Calculated properties

r2SCAN+rVV10 gives the (010) monoclinic SnPb3S4 surface (space group P21/m, No. 11) (d_slab = 6.2 Å) an E_vac − E_VBM of 4.38 eV.
r²SCAN gives the (001) surface of Tl2CdGeSe4 (space group I-42m) (13.4 Å film) an E_vac − E_VBM of 5.45 eV.
r²SCAN gives the (001) surface of K2TeSe3 (space group P21/c) (6.3 Å film) an E_vac − E_VBM of 5.37 eV.
rVV10 gives an atomically thin sheet of rhombohedral CaS2C2O6F6 (space group R-3, No. 148) (1L) an E_vac − E_VBM of 8.02 eV.
WC gives the (010) monoclinic Ga4BNP4 surface (space group Cm, No. 8) (d_slab = 5.4 Å) an E_vac − E_VBM of 5.33 eV.
HSE predicts that the (010) surface of Tl3SeF (space group P21/m) (4.2 Å film) has an E_vac − E_VBM of 4.55 eV.
TASK predicts that a neutral Sn-on-S antisite (3-fold site) in a sheet of Sn2S3 (30-atom cell) (remark: doubtful) has an E_vac − E_VBM of 5.32 eV.
r²SCAN gives the (010) orthorhombic Hg3S2Se surface (space group Cmc21, No. 36) (d_slab = 7.3 Å) an E_vac − E_VBM of 5.74 eV.
DFT-LDA predicts that the (010) monoclinic ZnBe2Te3 surface (space group Cc, No. 9) (d_slab = 6.1 Å) has an E_vac − E_VBM of 5.66 eV.
rVV10 predicts that an atomically thin sheet of monoclinic Sb6SSe3Te5 (space group Cm, No. 8) (1L) (remark: doubtful) has an E_vac − E_VBM of 5.32 eV.
r²SCAN predicts that the (001) cotunnite PbCl2 surface (d_slab = 5.0 Å) has an E_vac − E_VBM of 7.65 eV.
DFT-LDA gives the (11-20) trigonal Mg2SrP2 surface (space group P-3m1, No. 164) (d_slab = 12.8 Å) an E_vac − E_VBM of 4.50 eV.